Formula; Symmetry; Case; Functional; Remark; Result
Pd₂GeSb; Pmc2₁; -; r2SCAN meta-GGA; -; volume 19 Å³ per atom
Ti₃Ga₅; Pmmm; -; r2SCAN meta-GGA; without LO-TO splitting; top optical phonon 310 cm⁻¹
Hg₄SSeTe₂; I4̄2m; -; optB88-vdW; -; energy of formation -0.2 eV per atom
PbSbNO₂; Ima2; -; revPBE0; -; volume 13 Å³ per atom
TiNiCu; I4mm; -; r2SCAN-L; -; calculated band gap 0.0 eV
BeTe; P4/nmm; -; PET-MAD-S 1.6+D3(BJ) (machine-learned potential); -; "mean lattice thermal conductivity at 300 K 19.91 W/(m K); lattice thermal conductivity across the c axis at 300 K 28.32 W/(m K); lattice thermal conductivity along the c axis at 300 K 3.086 W/(m K); mean lattice thermal conductivity at 300 K with a single isotope of each element 21.46 W/(m K)"
ordered MgSb₀.₅As₁.₅; C2; -; SevenNet-0 (machine-learned potential); -; "shear modulus (Hill average) 9.93 GPa; Young's modulus (Hill average) 27.00 GPa; highest zone-centre vibration of the computed cell 248.1 cm⁻¹; energy of mixing from MgAs2 and MgSb2 in the I4122 structure -12.46 meV/atom; Poisson's ratio (Hill average) 0.360; longitudinal speed of sound in a polycrystal 3.305 km/s"
Mg₂EuAs₂; P3̄m1; (0001) biaxial strain, ε = -1%; PBEsol+D3(BJ)+U; -; volume 23 Å³ per atom
Ti₃V₂WRh₃Ga₃; Imm2; -; HISS; -; net moment 0.7 μB per atom
Cd₃Zn₃SeTe₅; P3m1; -; r2SCAN0; -; calculated smallest direct gap 2.115 eV
TiTaGe; Pmmn; -; PET-OMAD-S (machine-learned potential); -; lowest optical phonon at the zone centre (negative if imaginary) 111.9 cm⁻¹
EuTi₂Ir₂; I4/mmm; -; HSE12s; -; lowest optical phonon at the zone centre (negative if imaginary) 93.71 cm⁻¹